DFT results

crystal & case & functional & remark & oxygen-17 quadrupolar coupling C_Q [MHz] & η (EFG) \\
\hline
amorphous InGaZnO$_4$ cooled from the melt at 3 K/ps & O atom (bonded to 2 In and 1 Ga at 1.88 to 2.20 Å), defect-free, melt-quenched sample 4 & r2SCAN meta-GGA & such values missed their lab check; a learned potential made the glass & 5.52 & 0.44 \\